{"compound": "Co2MoSi3", "space_group": "R3m", "system": "(11-20) surface, 3.8 Å film", "method": "r2SCAN", "remark": "doubtful: it includes the strain energy of another functional's geometry", "E_surf [J m-2]": 2.27}
{"compound": "LaFeCN (1 0 0)", "space_group": "P4/nmm", "system": "7.2-Å-thick slab", "method": "r2SCAN+rVV10", "E_surf [J m-2]": 2.07}